1. clean TiN (100) facet, reaction [C7H8N]* + MoO2Cl2 → Cl* + [C7H8N]MoO2Cl at a full inhibitor layer of p-toluidine (bound by toluidine → C7H8N* + ½ H2; 5.6 per nm²), A = 1.78 nm², P = 10 Pa: transition-state theory on r2SCAN+rVV10 (remark: not checked against measurements; from a constrained structure, not a true saddle; other bonds change too; the final products' energy is unknown; the top may be a constrained point on the way into the layer; with estimated vibrations) log10(net TOF / s⁻¹) at 250 °C, without competing reactions -47.0, log10(net TOF / s⁻¹) at 400 °C, without competing reactions -37.0, log10(net TOF / s⁻¹) at 550 °C, without competing reactions -30.6